Within r2SCAN+U, the potassium magnesium plutonium oxide K2MgPu3O12 (P-1) is found to have a ⟨V_Bader⟩(K) of 23.1 Å³, a ⟨V_Bader⟩(Mg) of 4.6 Å³, a ⟨V_Bader⟩(Pu) of 13.5 Å³ and a ⟨V_Bader⟩(O) of 16.5 Å³.